Simulation summary

## Pd2PtCu2Au2 (C2/m)
r2SCAN results
Vzz at the Au nucleus: -5.18 ×10²¹ V/m²
asymmetry parameter η of the Au EFG tensor: 0.67

## K2AuBr7 (I4/mmm)
r²SCAN+rVV10 results
Vzz at the Au nucleus: 5.47 ×10²¹ V/m²
asymmetry parameter η of the Au EFG tensor: 0.00

## Sc2IrAl3 (P63/mmc)
r2SCAN results
Vzz at the Ir nucleus: 3.13 ×10²¹ V/m²
asymmetry parameter η of the Ir EFG tensor: 0.00

## MnIr3 (P6_3/mmc)
r2SCAN results
Vzz at the Mn nucleus: 0.50 ×10²¹ V/m²
asymmetry parameter η of the Mn EFG tensor: 0.80
Vzz at the Ir nucleus: -4.30 ×10²¹ V/m²
asymmetry parameter η of the Ir EFG tensor: 0.46

## Y6AuTe5 (C2/m)
r²SCAN+rVV10 results
Vzz at the Au nucleus: 4.77 ×10²¹ V/m²
asymmetry parameter η of the Au EFG tensor: 0.67
magnitude of the Au quadrupole coupling constant: 63.1 MHz
maximum gold nuclear quadrupole resonance (NQR) frequency: 33.8 MHz

## BaPtZn2Ga (Imm2)
r2SCAN results
Vzz at the Pt nucleus: -9.53 ×10²¹ V/m²
asymmetry parameter η of the Pt EFG tensor: 0.65

## Mg2Ir3Ge (R-3m)
r2SCAN results
Vzz at the Ir nucleus: -26.2 ×10²¹ V/m²
asymmetry parameter η of the Ir EFG tensor: 0.07

## Y6BeBr10 (P-1)
r²SCAN+rVV10 results
Vzz at the Be nucleus: -0.05 ×10²¹ V/m²
asymmetry parameter η of the Be EFG tensor: 0.50
magnitude of the Be quadrupole coupling constant: 0.070 MHz
maximum beryllium nuclear quadrupole resonance (NQR) frequency: 0.036 MHz

## V4AuGaC2 (P-6m2)
r2SCAN results
Vzz at the C nucleus: 0.08 ×10²¹ V/m²

## LaYbOs2Si2 (P4mm)
r2SCAN results
Vzz at the Os nucleus: 22.4 ×10²¹ V/m²
asymmetry parameter η of the Os EFG tensor: 0.15

## Cu4AuGa (Pmmn)
r2SCAN results
Vzz at the Au nucleus: 6.54 ×10²¹ V/m²
asymmetry parameter η of the Au EFG tensor: 0.30
magnitude of the Au quadrupole coupling constant: 86.5 MHz
maximum gold nuclear quadrupole resonance (NQR) frequency: 43.9 MHz

## Cu5Au (P4/mmm)
r2SCAN results
Vzz at the Au nucleus: 9.06 ×10²¹ V/m²
asymmetry parameter η of the Au EFG tensor: 0.00
magnitude of the Au quadrupole coupling constant: 120 MHz
maximum gold nuclear quadrupole resonance (NQR) frequency: 59.9 MHz

## Mg2Ir2Al (P4/mbm)
r2SCAN results
Vzz at the Ir nucleus: -9.10 ×10²¹ V/m²
asymmetry parameter η of the Ir EFG tensor: 0.26

## Mg16AuZn12 (Cm)
r2SCAN results
Vzz at the Au nucleus: 13.3 ×10²¹ V/m²
asymmetry parameter η of the Au EFG tensor: 0.35
magnitude of the Au quadrupole coupling constant: 176 MHz
maximum gold nuclear quadrupole resonance (NQR) frequency: 89.8 MHz

## NiPdIrO6 (P-31c)
r²SCAN+U results
Vzz at the Ir nucleus: 5.93 ×10²¹ V/m²
asymmetry parameter η of the Ir EFG tensor: 0.00

## Rh2IrGa4 (Cmmm)
r2SCAN results
Vzz at the Rh nucleus: 0.43 ×10²¹ V/m²
Vzz at the Ir nucleus: 12.6 ×10²¹ V/m²
asymmetry parameter η of the Ir EFG tensor: 0.02
magnitude of the Ir quadrupole coupling constant: 249 MHz
maximum iridium nuclear quadrupole resonance (NQR) frequency: 124 MHz

## PtAuGa2 (C2/m)
r2SCAN results
Vzz at the Pt nucleus: -22.6 ×10²¹ V/m²
asymmetry parameter η of the Pt EFG tensor: 0.08
Vzz at the Au nucleus: -35.2 ×10²¹ V/m²
asymmetry parameter η of the Au EFG tensor: 0.04
magnitude of the Au quadrupole coupling constant: 466 MHz
maximum gold nuclear quadrupole resonance (NQR) frequency: 233 MHz

## HgFe(SCN)4 (iron mercury thiocyanate) (I-4)
r2SCAN results
Vzz at the Hg nucleus: 10.2 ×10²¹ V/m²
asymmetry parameter η of the Hg EFG tensor: 0.59
magnitude of the Hg quadrupole coupling constant: 95.6 MHz
maximum mercury nuclear quadrupole resonance (NQR) frequency: 50.5 MHz
asymmetry parameter η of the Fe EFG tensor: 0.07

## Ba2IrO4 (I4/mmm)
r2SCAN results
Vzz at the Ir nucleus: -16.6 ×10²¹ V/m²
asymmetry parameter η of the Ir EFG tensor: 0.00

## SrPtAuBi2 (P2_1/m)
r²SCAN+rVV10 results
Vzz at the Pt nucleus: -5.98 ×10²¹ V/m²
asymmetry parameter η of the Pt EFG tensor: 0.57

## Fe3Ni3Ir2 (Immm)
r2SCAN results
Vzz at the Ir nucleus: 8.33 ×10²¹ V/m²
asymmetry parameter η of the Ir EFG tensor: 0.02
magnitude of the Ir quadrupole coupling constant: 164 MHz
maximum iridium nuclear quadrupole resonance (NQR) frequency: 82.1 MHz

## Nb2RhAu (P4/mmm)
r2SCAN results
Vzz at the Au nucleus: -23.1 ×10²¹ V/m²
asymmetry parameter η of the Au EFG tensor: 0.00
magnitude of the Au quadrupole coupling constant: 306 MHz
maximum gold nuclear quadrupole resonance (NQR) frequency: 153 MHz

## Ca2PtIrO6 (C2/m)
r2SCAN results
Vzz at the Ir nucleus: 19.4 ×10²¹ V/m²
asymmetry parameter η of the Ir EFG tensor: 0.90

## CoNi12Sb3 (P4/mmm)
r2SCAN results
Vzz at the Co nucleus: -1.54 ×10²¹ V/m²
magnitude of the Co quadrupole coupling constant: 15.7 MHz
maximum cobalt nuclear quadrupole resonance (NQR) frequency: 3.35 MHz